At the r2SCAN+rVV10 level, a top Cr atom (originally bonded to 5 F) carrying 1 NMe2 (the surface has 1 F fewer) on (01-12) CrF3 at the fivefold site (1.27 nm² supercell) (remark: a ligand is more a radical than an anion; a state may be metastable; another spin state is close in energy; electrons also move or pair; includes a change of distant moments; its electronic state is in doubt) shows a Bader charge of the Cr atom of 2.04 e, a total Bader charge of the ligands of 0.20 e, an outward displacement of the Cr atom of 0.21 Å, a length of the Cr atom's shortest bond to the surface of 1.89 Å and a number of the Cr atom's remaining bonds to the surface of 5.